Simulation summary

Crystal & Space group & Method & Remark & Calculated direct band gap [eV] \\
\hline
Tl2NaSbO4 & I-4 & DFT (r2SCAN) & doubtful: it relaxed to a cell whose proportions differ from the given one's by over 8% & 2.527 \\